Simulation summary

compound  space group  system  theory  remark  result
Ca4Ag2ZnGa  R-3m  (11-20) surface, 12.8 Å film  GAM  doubtful: it includes the strain energy of another functional's geometry  surface energy 0.69 J/m2
Ca3Cu2Zn2P4  P-3m1  neutral vacant phosphorus site (Va(P)) (3-fold site), 33-atom host supercell  HSE06 hybrid DFT  doubtful  theoretical widest gap near the Fermi level 0.880 eV
YZnIn6  P4/mmm  indium-site aluminum (Al(In)) (site 1 of 2), 1/24 substitution  DFT (PBEsol)  -  substitution energy 0.26 eV
AgCuFe2O4  P-6m2  silver-site cadmium (Cd(Ag)), 1/4 substitution  HISS  -  theoretical widest gap near the Fermi level 1.163 eV; theoretical gap between filled and empty levels 0.000 eV; net spin moment of the cell 39 μB; largest spin moment on one atom 4.236 μB
PtTeSe4  P-1  -  rVV10  -  density of states within about 0.4 eV of the Fermi level 0.405 states/eV per atom; shear modulus (Hill average) 15.89 GPa; Young's modulus (Hill average) 42.11 GPa; Poisson's ratio (Hill average) 0.326
La2Pd6Al  P-3m1  (10-10) facet, 14.9 Å slab  DFT (PBEsol)  -  density of states within about 0.2 eV of the Fermi level 0.378 states/eV per atom
Ca2MnPd9  P4/mmm  neutral hydrogen in an interstitial position (H(i)), 24-atom supercell, elemental reference states  TM  doubtful: it includes the strain energy of another functional's geometry  formation energy -0.57 eV
Zr3IrN  Cmcm  zirconium-site niobium (Nb(Zr)) (15-fold site), 1/18 substitution  r2SCAN meta-GGA  -  substitution energy 0.86 eV
Zr6FeCo5  Cmmm  -  r2SCAN meta-GGA  -  theoretical band gap 0.00 eV
PbF3  I4/mmm  -  r2SCAN meta-GGA  -  mean electron effective mass 0.47 m_e
FePTe  P2_1/c  (001) facet, 13.7 Å slab  r²SCAN+rVV10  -  surface energy 1.39 J/m2
cobalt phosphoselenide  P2_1/c  (100) facet, 11.1 Å slab  HISS  -  ionization energy 5.55 eV
RbGeF2Cl  P2_1/m  (010) facet, 9.0 Å slab  vdW-DF-C09  doubtful: it includes the strain energy of another functional's geometry  surface energy 0.29 J/m2
CuZnP2O7  C2/c  -  DFT (PBEsol)  -  net magnetic moment 0.09 μB/atom
TiSnPt2Se8  P-1  selenium-site chlorine (Cl(Se)) (site 4 of 4), 1/16 substitution  rVV10  -  density of states within about 0.4 eV of the Fermi level 0.317 states/eV per atom
dititanium carbide  I4_1/amd  titanium-site iron (Fe(Ti)), 1/16 substitution  HSE06 hybrid DFT  doubtful: it includes the strain energy of another functional's geometry  substitution energy 2.41 eV
Mo2STe3  C2/m  sheet, 2 layers  r²SCAN+rVV10  -  electron affinity 3.79 eV
Rh2Ni  Pmmn  (010) facet, 9.2 Å slab  HSE03  doubtful: it includes the strain energy of another functional's geometry  surface energy 2.08 J/m2
LaRuGe  P4/nmm  neutral Ru vacancy, 24-atom cell  r2SCAN meta-GGA  -  density of states within about 0.4 eV of the Fermi level 0.712 states/eV per atom
La2Rh3ZnSi4  P-4m2  neutral vacant silicon site (Va(Si)) (site 2 of 3), 40-atom host supercell  r2SCAN meta-GGA  -  mean outward shift of the defect site's first shell of neighbours -0.054 Å; largest shift of a host atom 0.073 Å
Y5Ru2Ga  Fmmm  Al substituting for Ga, 1 in 4  r2SCAN meta-GGA  -  substitution energy 0.59 eV
ZrRuIn  Cmcm  (110) surface, 8.1 Å film  r²SCAN+SOC  -  density of states within about 0.2 eV of the Fermi level 0.601 states/eV per atom
zircon-type praseodymium chromate(V)  -  (110) facet, 5.1 Å slab  SOGGA  -  density of states within about 0.2 eV of the Fermi level 1.142 states/eV per atom; spin polarisation near the Fermi level 100 %; largest spin moment on one atom 1.863 μB
Y2Ir3Si5  C2/c  silicon-site lead (Pb(Si)) (site 1 of 3), 1/20 substitution  optB88-vdW  doubtful: it includes the strain energy of another functional's geometry  substitution energy 3.20 eV
In8Te3Se4S  P3m1  selenium-site bromine (Br(Se)) (site 3 of 4), 1/12 substitution  DFT-LDA  -  theoretical gap between filled and empty levels 0.000 eV
ScCoP  Pnma  (010) facet, 3.7 Å slab  DFT (PBEsol)  -  ionization energy 3.48 eV
InGa3N2As2  Pm  -  DFT-LDA  -  density of states within about 0.4 eV of the Fermi level 0.108 states/eV per atom
Hf2SnS6  -  neutral S vacancy in a sheet, 36-atom cell  r2SCAN meta-GGA  doubtful  electron affinity 5.45 eV
ScZrZn2  P4/mmm  -  PET-OMAD-S (machine-learned potential)  -  lowest optical phonon at the zone centre (negative if imaginary) 137.8 cm⁻¹
LaAgInGa  F-43m  (110) facet, 10.0 Å slab  HSE12+SOC  doubtful  work function 3.62 eV
Zr3Ag5  -  (110) film, thickness of about 7 Å, with substitution of the outermost Ag by Mg  HSE06 hybrid DFT  -  theoretical band gap 0.00 eV
B20 TcSi  -  silicon-site lead (Pb(Si)), 1/16 substitution  r²SCAN+SOC  -  density of states within about 0.4 eV of the Fermi level 0.673 states/eV per atom